[HSE06 (relaxed in HSE06)] interstitial H in amorphous SnO2, Fermi level at the conduction band minimum, against ½H2 (remark: a learned potential made the glass; not checked against measurements): standard deviation over samples of the formation energy at the most stable site (charge +1) = 0.12 eV, standard deviation over samples of the formation energy at the most stable site (charge -1, counting only the hydride at -1) = 0.24 eV
[r2SCAN] an O vacancy in amorphous In2O3, Fermi level at the conduction band minimum, against ½O2 (remark: a learned potential made the glass; not checked against measurements): standard deviation over samples of the formation energy at the most stable site (charge +2) = 0.13 eV
[HSE06 (relaxed in HSE06)] interstitial hydrogen in amorphous gallium zinc oxide (Ga:Zn = 1:5), EF − E_CBM = 0, Δμ = 0 with respect to ½H2 (remark: a learned potential made the glass; not checked against measurements): standard deviation over samples of the formation energy at the most stable site (charge +1) = 0.20 eV